Computed values

A Zn atom (bonded to 5 O; to 4 O without the defect; 3.77 Å from the defect) at an O vacancy (charge +2; the missing O was bonded to 1 In, 1 Ga and 1 Zn; nearest metals In at 2.1 Å, Ga at 2.3 Å, Zn at 2.4 Å, In at 3.0 Å and In at 3.4 Å) in InGaZnO₄ (amorphous) was studied in r²SCAN (remark: not checked against measurements; a learned potential made the glass; without the cell's charged background, about 0.2 eV higher per unit of positive charge; with the core hole its sign may differ), where its Zn 1s BE shift (initial state only) vs. mean Zn BE of the defect-free film equals 0.38 eV and its initial-state Zn 1s core-level binding energy shift relative to the same atom in the defect-free structure equals -0.15 eV. gaseous SnCl2(OH)2 (name: dichlorodihydroxotin) was studied in binary-encounter-Bethe (BEB) theory on Hartree-Fock orbitals with an ωB97M-V threshold (remark: not checked against measurements), where its maximum total electron ionization cross section σ_max equals 12.0 Å² and its energy of the electron-impact ionisation cross-section maximum equals 80 eV. Within rev-vdW-DF2, H₂O* dissociation to OH* + H* on CO/Rh(111) with 9.9 CO species/nm² (surface cell area 1.01 nm²) (remark: this method missed its lab check on clean surfaces' barriers) is found to have a forward activation barrier from the adsorbed reactant of 1.49 eV, a reverse activation barrier from the separately adsorbed products of 0.70 eV, an energy of the activated complex relative to the reactant in the gas phase of 0.71 eV and a transition-state destabilisation relative to the clean surface, both energies referenced to the gas (positive = less stable) of 0.30 eV. Within DLPNO-CCSD(T)/CBS//B3LYP-D4 plus ωB97M-V/SMD solvation, the aqueous Si(OSiH₃)(OH)F-OSiH₃ + F⁻ reaction (Si–O cleavage, SiO₂ cluster model) (3 extra explicit H2O, [etchant] = 1 M, associative pathway) (remark: this method missed its lab check) is found to have a free energy of activation ΔG_act (25 °C, max. rise from reactants or any prior minimum) of 75.4 kJ/mol and a log10(k_Eyring/s⁻¹) per bond at 25 °C with 1 mol/L etchant of -0.4. Within r²SCAN on r²SCAN+rVV10 geometries, the reaction Al-O + HF → Al-F + H-O of one molecule with one Al-O bond in amorphous phase of Al₂SiO₅ (reaction at one typical 1.8 Å bond, where the attacked Al has 4 O ligands and the departing O binds 1 Si and 2 Al at 92° and 138° to that bond) (remark: barely checked against measurements; a learned potential made the glass; other bonds change too; probably about 0.2 eV too low, to judge by coupled cluster on molecules; the search is unsure in glasses with a metal) is found to have a barrier height ΔE‡ relative to the infinitely separated molecule and glass of 1.28 eV and an energy barrier relative to the most stable pre-reaction complex at the bond of 0.47 eV. Within transition-state theory on r²SCAN+rVV10 (no better than guessing on published processes), the initial uptake of RuO4 after the inhibitor butylamine (100 Pa; a full layer wherever it stays) on bare TiN(100) versus amorphous Si3N4 with 4.3 NH2 and 4.3 NH per nm² (precursor at 10 Pa) (remark: this method missed its lab check on sticking probabilities; first steps on ideal surfaces, not a film's selectivity; one patch of a glass that a learned potential made; the limits are for a further step that takes 1 s or no time; the slab has a lower form; this approach missed its lab check on selectivity; uptake on Si3N4 may be too low; uptake on TiN(100) is rough) is found to have a lower bound of log10 of the TiN(100)-to-Si₃N₄ uptake-rate ratio at 150 °C of 7.5, a lower bound of log10 of the TiN(100)-to-Si₃N₄ uptake-rate ratio at 350 °C of 6.4, an upper estimate of the log10 relative uptake rate, TiN (100) versus Si₃N₄, at 150 °C of 10.4 and an upper estimate of the log10 relative uptake rate, TiN (100) versus Si₃N₄, at 350 °C of 8.4. Within HSE06-D3(BJ)//r²SCAN+rVV10, the reaction Si-H* + GeH4 → Si-GeH3* + H2 on hydrogen-passivated Si₀.₅Ge₀.₅(100)-(2×1) surface with a single H on every dimer atom (1.22 nm² supercell) (remark: r2SCAN+rVV10 missed its lab check on barriers; one random arrangement of the alloy; other bonds change too) is found to have an activation energy from the adsorbed state of 2.27 eV and a ΔE‡ relative to the separated reactants of 1.95 eV. Within r²SCAN+rVV10, Mo(CO)6 adsorbed on a full inhibitor layer of 1,2,4-triazole (bound by triazole + OH* → C2H2N3* + H2O; 2.7 per nm²) on amorphous Al2O3 with 7.2 OH per nm² (1.11 nm² cell) (remark: one patch of a glass that a learned potential made; the slab has a lower form) is found to have a minimum O(molecule)–H(surface) distance of 2.26 Å, a Δz of the precursor's Mo from the undisturbed layer's top heavy atom, positive above it of 0.9 Å and a net molecular charge in the adsorbed state (Bader partitioning) of -0.02 e. Within scalar-relativistic r²SCAN, an isolated neutral Cu–Hf atom pair (most stable electronic state found within the spin-unrestricted approach) is found to have a number of excess majority-spin electrons at a distance of 1.4 Å of 3, a number of excess majority-spin electrons at a distance of 1.5 Å of 3, a number of excess majority-spin electrons at a distance of 1.6 Å of 3 and a number of excess majority-spin electrons at a distance of 1.8 Å of 3. Ti on Hf's site near the interface of amorphous HfO2 on amorphous SiO2 (0.4 Å into the amorphous HfO2 from interface 2, at a site bonded to 7 O) was studied in HSE06 (remark: one site in one model; shallow levels aren't counted; includes a wider rearrangement of the stack), where its stable charge state at the VBM of amorphous HfO₂ equals 0.00 e and its defect charge state with the Fermi level at the conduction band edge of amorphous HfO₂ equals -4 e. An indium–iron defect pair (In_Si–Feᵢ) in diamond cubic Si (charge 0, spin 3/2, about C2v symmetry, nucleus: Si with 4 Si at 2.35 to 2.36 Å, 5.95 Å from the atom with the most spin, mean of 2 alike) was studied in DD-PBE0 on HSE06 geometries (remark: the isotropic part lacks core polarization), where its isotropic HFCC of ²⁹Si equals -4.47 MHz and its axial spin-dipolar term b of the ²⁹Si A-tensor (A∥ = a_iso + 2b) equals -0.67 MHz. Within HSE06, zinc-site rhenium in zincblende ZnTe (chemical potentials referenced to the elemental phases) (remark: a hybrid suits this metal reservoir poorly; not checked against measurements) is found to have a formation energy with the Fermi level at midgap of 4.42 eV, a stable charge state q at midgap EF of 0.00 e, a defect formation energy of the +1 charge state for EF at the valence band edge of 3.46 eV, a defect formation energy of the 0 charge state for EF at the valence band edge of 4.42 eV, a defect formation energy of the -1 charge state for EF at the valence band edge of 6.41 eV and a defect formation energy of the -2 charge state for EF at the valence band edge of 8.42 eV. Within PBEsol, silicon-site gadolinium in 3C-SiC [F4̄3m] (net charge -1 e) (remark: from a small supercell, whose images affect the defect strongly) is found to have a d(Gd–C) for the 4 closest C atoms of 2.21 Å and a force constant k of the Gd–C stretch (4 nearest C atoms) of 13.0 eV/Å². the gas-phase reaction WBr5 + SiH4 → WHBr4 + SiH3Br was studied in transition-state theory on PBE0-D3(BJ) (remark: not checked against measurements; spin-orbit coupling is treated only roughly), where its common logarithm of the pseudo-unimolecular rate constant in s⁻¹ at 200 °C with the co-reactant at 100 Pa equals -2.8, its common logarithm of the pseudo-unimolecular rate constant in s⁻¹ at 300 °C with the co-reactant at 100 Pa equals -1.8 and its common logarithm of the pseudo-unimolecular rate constant in s⁻¹ at 400 °C with the co-reactant at 100 Pa equals -1.1. Within r²SCAN+rVV10, polar orthorhombic (Pca21) HfO2 ((011) film at +1% biaxial strain, uniform polarization reversal with oxygen crossing the cation planes, through Pbcm) is found to have a mean anion displacement relative to the cations of 0.707 Å and a path-averaged effective charge of an anion of -2.05 e. Within a collision-limit estimate on ωB97M-V//PBE0-D3(BJ), the gas-phase reaction Sn(OMe)2 → Sn(OMe) + OMe (remark: not checked against measurements) is found to have a maximum possible log10 k∞ at 200 °C, k∞ in s⁻¹ of -18.7, a maximum possible log10 k∞ at 300 °C, k∞ in s⁻¹ of -12.2 and a maximum possible log10 k∞ at 400 °C, k∞ in s⁻¹ of -7.7. Within transition-state theory on HSE06-D3(BJ)//r²SCAN+rVV10, the reaction N-H* + HfCp(NMe2)3 → N-Hf(C5H5)(NMe2)2* + HNMe2 (HfCp(NMe2)3 = (cyclopentadienyl)tris(dimethylamido)hafnium) at a full inhibitor layer of butylamine (bound by BuNH2 → C4H11N*; 1.7 per nm²) on a-Si₃N₄ surface bearing 4.3 NH₂ groups and 4.3 NH groups per nm² (1.16 nm² surface unit cell, gas-phase pressure of 10 Pa) (remark: not checked against measurements; a spectator ligand has slipped on or left its metal; an unconfirmed saddle; its edge-sharing tetrahedra may be unusually reactive; one patch of a glass that a learned potential made; the separated products may be too high; the slab has a lower form; with estimated vibrations) is found to have a log10 of net reaction events per site per second at 150 °C, disregarding competing reactions of -6.0, a log10 of net reaction events per site per second at 250 °C, disregarding competing reactions of -5.8 and a log10 of net reaction events per site per second at 350 °C, disregarding competing reactions of -5.6. Within ωB97X-D3(BJ), gaseous Si(OH)(OEt)2⁺ (singlet, cation of: diethoxo(hydroxo)silicon) is found to have a Hirshfeld atomic charge of Si of 0.83 e, a Hirshfeld charge on the OH ligand of 0.00 e and a Hirshfeld charge on each ethoxo ligand of 0.09 e. the dissociation of adsorbed SiH₂I into adsorbed SiHI and H on the Co/Si-terminated CoSi(100) surface was studied in rev-vdW-DF2 (remark: this method missed its lab check; the top lies below the separated reactants or products), where its forward activation barrier from the adsorbed reactant equals 0.24 eV. The reaction SiH4(g) + Cl* → H* + SiH3Cl(g) (exchange with a surface group; the two bonds swap partners) at a surface Ge atom on (111) face of germanium capped with chlorine atoms (1.25 nm² surface cell) was studied in transition-state theory on RPBE//r²SCAN+rVV10 (remark: not checked against measurements), where its common logarithm of the barrier-crossing frequency per free site, in s⁻¹, from the gas at 1 Torr and 300 °C equals -17.3, its common logarithm of the barrier-crossing frequency per free site, in s⁻¹, from the gas at 1 Torr and 400 °C equals -14.2 and its common logarithm of the barrier-crossing frequency per free site, in s⁻¹, from the gas at 1 Torr and 500 °C equals -12.0. Within r²SCAN+rVV10, the band of the O-H stretch of OH bonded to Hf and Si (one mode per cell) at the reacting site after the step O-HfCl3* + NH3 → O-HfCl2(NH2)* + HCl (earlier: HfCl4 binds at O-H and loses Cl as HCl) on α-cristobalite SiO2(101) with 4.9 single silanols per nm² (1.6 nm² cell) (remark: such values missed their lab check in r2SCAN+rVV10; the product may have lower forms) is found to have a harmonic vibrational wavenumber ν̃ of 3663 1/cm, a band position with Morse anharmonic correction of 3469 1/cm and a harmonic frequency with H replaced by D of 2666 1/cm. Within optB88-vdW//rev-vdW-DF2, CCC adsorbed on the (111) facet of CoSi₂ with Si as the terminating layer (remark: the same calculation in rev-vdW-DF2 missed its lab check; the surface itself rearranges) is found to have a formation energy with CH₄(g) and H₂(g) as reference states of 6.42 eV. The reaction O-H* + SiH4 → O-SiH3* + H2 on a-Si₂N₂O (NH₂: 1.7 nm⁻², OH: 3.4 nm⁻², NH: 3.4 nm⁻²) (1.18 nm² supercell) was studied in optB88-vdW//r²SCAN+rVV10 (remark: not checked against measurements; its edge-sharing tetrahedra may be unusually reactive; one patch of a glass that a learned potential made; the gaseous product is hardly bound there; the slab has a lower form), where its adsorbed-product state energy with respect to the isolated reactants equals -1.00 eV. the gas-phase dissociative ionization e⁻ + BH3(py) → BH2(py) + H⁺ + 2 e⁻ (py: pyridine) was studied in PBE0-D3(BJ)//ωB97X-D3(BJ) (remark: not checked against measurements), where its thermodynamic threshold (T = 0 K) equals 16.48 eV. Within transition-state theory with Eckart tunneling on ωB97M-V//ωB97X-D3(BJ), the gas-phase reaction Ru(dmbd)(CO)2 + C6H5OH → RuH(OC6H5)(dmbd)(CO)2 (second reactant: a molecular model of a phenolic hydroxyl; surface modeled: an oxidised carbon mask, or a resist; dmbd: 2,3-dimethylbutadiene) (remark: not checked against measurements; part of the path wasn't followed, so the barrier may be higher) is found to have a log10 of the high-pressure-limit rate constant (cm³ molecule⁻¹ s⁻¹) at 100 °C of -25.6, a log10 of the high-pressure-limit rate constant (cm³ molecule⁻¹ s⁻¹) at 200 °C of -23.7, a log10 of the high-pressure-limit rate constant (cm³ molecule⁻¹ s⁻¹) at 300 °C of -22.4 and a log10 of the high-pressure-limit rate constant (cm³ molecule⁻¹ s⁻¹) at 400 °C of -21.5. Within CCSD(T)//PBE0-D3(BJ), the gas-phase reaction Al(CH3CH(CH2)CH3)2(N(CH3)2) → AlH(CH3CH(CH2)CH3)(N(CH3)2) + CH3C(CH2)CH3 (remark: the same calculation in ωB97M-V missed its lab check on main-group barriers) is found to have a ΔH‡ at 298 K for one step of 140.8 kJ/mol. Within LAK on r²SCAN geometries, an In atom (neighbours O at 2.11, 2.15, 2.16, 2.24, 2.34 and 2.53 Å; nearest metal Ga at 3.14 Å; 2.52 Å from the defect) at interstitial H (charge 0; as H on metal; nearest metals Zn at 1.7 Å, In at 2.5 Å, Ga at 2.6 Å, In at 2.7 Å and In at 2.7 Å) in amorphous In-Ga-Zn oxide (In:Ga:Zn = 2:1:1) (remark: a learned potential made the glass; the isotropic part lacks core polarization; this form is never the stable one in HSE06) is found to have an isotropic part of the ¹¹⁵In hyperfine tensor of -90.0 MHz, a weakest principal hyperfine coupling to the indium-115 nucleus of -86.0 MHz, a ¹¹⁵In A-tensor principal value (middle by absolute value) of -91.0 MHz and a principal value of A(¹¹⁵In) with the largest magnitude of -92.0 MHz. an isolated Ir adatom at a close-packed step edge of Mo(110) was studied in r²SCAN+rVV10 (remark: this method missed its lab check on barriers; the slab's magnetism may be an artefact), where its upper-terrace diffusion barrier (hopping) equals 0.865 eV, its migration barrier along the step bottom, by hopping equals 0.688 eV, its step-descent barrier by hopping, from the upper step edge equals 1.202 eV, its Ehrlich-Schwoebel (ES) barrier, hopping mechanism, as descent saddle minus terrace saddle equals 0.640 eV, its downhill exchange barrier at the step, from the upper edge equals 0.907 eV and its Ehrlich-Schwoebel (ES) barrier, exchange mechanism, as descent saddle minus terrace saddle equals 0.344 eV. Within PBEsol on r²SCAN geometries, the (111) ESF in cubic BeSe [F4̄3m] is found to have a potential energy offset for electrons across the fault, cation-face side minus anion-face side of -0.015 eV. oxygen-deficient ferroelectric o-phase Hf₀.₂₅Zr₀.₇₅O₂ (Pca2_1), uncompensated, O-site vacancy fraction 4.69% (mechanically free, single Zr₂₄Hf₈O₆₁ SQS, monodomain, long axis as 1, polarization as 3, sign of P taken from the fluorite reference) was studied in r²SCAN (remark: not checked against measurements), where its piezoelectric stress constant e33 equals -1.93 C m⁻², its piezoelectric stress constant e31 equals -1.58 C m⁻², its piezoelectric stress constant e32 equals -1.67 C m⁻², its piezoelectric stress constant e15 equals -0.25 C m⁻² and its piezoelectric stress constant e24 equals 0.68 C m⁻². an isolated slab with 8 metal-atom layers built from bulk ferroelectric Pca21 ZrO₂ in the (011) orientation (polar axis ∥ c, biaxial strain ε = -3%, uncapped, P+ and P− faces as in the as-cut film) was studied in r²SCAN+rVV10 (remark: not checked against measurements), where its xx component of the bulk stress tensor at equal strain (x along the 5.12 Å in-plane cell vector, positive for tension) equals -12.80 GPa, its tension-positive in-plane stress of the strain-matched bulk at right angles to the 5.12 Å cell edge equals -10.58 GPa and its σ12 magnitude for bulk material strained to match the film (axis 1 along the 5.12 Å cell edge, axis 2 in-plane) equals 0.00 GPa. the reaction C2H2* → CHC* + H* on Ni-terminated δ-Ni2Si(100) (axes b < a < c) was studied in rev-vdW-DF2 (remark: this method missed its lab check), where its forward activation barrier from the adsorbed reactant equals 1.05 eV and its energy of the activated complex relative to the reactant in the gas phase equals -1.04 eV.